Formula  Space group  Functional  Formation energy [eV/atom]
PtNi2Ga  No. 119  GGA-PBEsol  -0.38